At the GLLB-SC level, ordered Mg0.25Hg0.25Zn0.5Te (P3m1) shows a calculated smallest direct gap of 1.117 eV.

At the DFT-PBEsol level, Na5H4F (R-3m) shows a bulk modulus of 28 GPa.